crystal  space group  case  method  calculated largest eigenvalue gap in the neighborhood of the Fermi level [eV]  calculated energy gap between occupied and unoccupied states [eV]
Ti3Pt3GeSi2  Imm2, No. 44  Ta-for-Ti substitution (site 1 of 2), 1 of 12 replaced  MGGAC  1.088  0.000
AgHg2TlS4  I-42m, No. 121  Bi-for-Hg substitution, 25% Bi-doped  HSE06  0.661  0.000